First-principles data

Calculations on Pd4NiAuIn6 (I4/mmm) with MS-PBEl yield a density of states within about 0.4 eV of the Fermi energy of 0.308 states/eV per atom.

Calculations on tetragonal Ti<sub>8</sub>Ni (#139) with GGA-PBEsol yield a formation energy of -0.02 eV/atom.